Simulation summary

SnTi₅, (100)-oriented film, thickness: approx. 8 Å
functional: DFT-PBEsol
WF: 4.1 eV

monoclinic AlB₂N₃ (Pm), V(N)[0] (site 2 of 6), calculated in a cell of 48 atoms
functional: r2SCANh
calculated largest energy gap near the Fermi level: 1.699 eV
calculated E_LUMO − E_HOMO: 1.403 eV
total spin magnetic moment of the cell: 1 μ_B
largest on-site spin moment: 0.124 μ_B

tetragonal CoGaPtTi (100) surface (I4̄m2), 5.8 Å thick layer
functional: DFT (LDA)
remark: doubtful: it includes the strain energy of another functional's geometry
surface formation energy: 2.7 J/m²

tetragonal As₃AuNi₄Y₂ (P4̄m2), V(Y)[0], calculated in a cell of 30 atoms
functional: DFT (LDA)
density of states within about 0.4 eV of the Fermi energy: 0.638 states/eV per atom

orthorhombic CrLaSe₃ (010) surface (Pnma), 3.9 Å thick layer
functional: DFT (r2SCAN)
ionization energy: 5.2 eV

monoclinic Fe₅GeRuSi₂Ti₃ (Cm)
functional: DFT (LDA)
remark: doubtful: it includes the strain energy of another functional's geometry
Ti₃Fe₅RuSi₃–Ti₃Fe₅RuGe₃ mixing energy (Imm2 endmembers as reference): -0.268 meV/atom

Ag2HgGeTe4 (I-4), Al substituting for Hg, 1 in 4
functional: hybrid DFT (HSE06)
remark: doubtful: it includes the strain energy of another functional's geometry
substitution energy E_sub: -0.1 eV

monoclinic PtZnZr₄ (100) surface (C2/m), 5.4 Å thick layer
functional: DFT-PBEsol
mean nearest-neighbour (NN) spacing: 2.755 Å
vertical distance between the film's topmost and bottommost nuclei: 3.178 Å
closest atom–atom distance: 2.730 Å

orthorhombic GaRu₂Y₅ (Fmmm), In(Ga), 1 in every 4 substituted
functional: r2SCAN+rVV10
substitution energy E_sub: 0.0 eV

half-Heusler HoPtSb, V(Sb)[0], calculated in a cell of 24 atoms
functional: DFT-PBEsol
density of states within about 0.4 eV of the Fermi energy: 1.750 states/eV per atom
spin polarization ratio near the Fermi energy: -85.60 %
total spin magnetic moment of the cell: 30.07 μ_B
largest on-site spin moment: 3.703 μ_B

monoclinic Ga₃Hf₃Zn (100) surface (C2/m), 9.5 Å thick layer
functional: HISS
calculated electronic band gap: 0.0 eV

trigonal ordered Mg₀.₅Hg₀.₂₅Zn₀.₂₅S (P3m1)
functional: hybrid DFT (HSE06)
volume: 23 A^3/atom